Simulation summary

Crystal	System	Functional	Remark	Result
cubic Ta(110) grown on tetragonal V3B2(201)	-	r²SCAN+rVV10	-	W_sep 5.54 J m-2; shortest nearest-neighbour distance across the interface 2.32 Å; contact potential V_c 0.31 eV
CoSi2(001) contact to Si(001) with Co at half-monolayer coverage and antimony substituted for silicon at the interface	1.69·10¹⁴ at./cm²	HSE06	an idealized interface; the same calculation in r2SCAN failed its lab check	electron Schottky barrier height shift, doped minus undoped -0.01 eV